orthorhombic WPt5 in Cmmm, No. 65, (010) surface plane, 11.7 Å thick film
functional: HSE
calculated E_gap: 0.00 eV

monoclinic Sn2PtS4Se2 in Cm, No. 8, 2D form, thickness 1 layer
functional: HSE06+D3
calculated E_gap: 1.97 eV